Calculated properties

- half-Heusler TiNiGe (No. 216), temperature: 300, bands: hse06, carriers: holes, doping: 19: AMSET without the carriers' screening of phonons (r2SCAN's bands fitted to HSE06's, with spin-orbit coupling) rate at which polar phonons scatter holes in the pure crystal at 300 K 13.2 per ps, Seebeck coefficient with 10¹⁹ holes per cm³ at 300 K by AMSET 449 μV/K